| formula | space group | functional | E_form [eV/atom] |
|---|---|---|---|
| CdGa4Sb4S | R3m | DFT-PBEsol | -0.2 |
| BaTiP2 | R-3m | DFT-r2SCAN | -1.1 |
| Ba2HfFeO6 | Fm-3m | DFT-PBEsol | -2.8 |
| BaGaSiF | P4/nmm | PET-MAD-S 1.6 (machine-learned potential) | -1.8 |
| monoclinic magnesium vanadium oxide (Mg5VO6) | #12 | DFT-r2SCAN | -2.9 |
| rhombohedral lanthanum nickel boride (LaNi12B6) | #166 | DFT-r2SCAN | -0.4 |
| monoclinic rhenium platinum sulfide (RePt3S8) | #12 | r²SCAN+rVV10 | -0.4 |
| tetragonal Ba2CoO2Cl2 | #139 | r²SCAN+rVV10 | -2.5 |